Computed values

We ran ωB97M-V/SMD//B3LYP-D4 on the second activated complex formed as F⁻ breaks the Ga–N bond of Ga(NH2)2(NH3)-NHGa(NH2)2(NH3) (a cluster mimicking GaN) in aqueous solution (3 further explicit waters, etchant at 1 mol/L, a path on which the metal first binds the new group; at this point: Ga-N breaks) and found that its Ga-N Wiberg bond order (bond to the leaving group) is 0.12, its intrinsic atomic orbital charge on the central Ga is 1.21 e and its intrinsic atomic orbital charge on the leaving N is -0.99 e.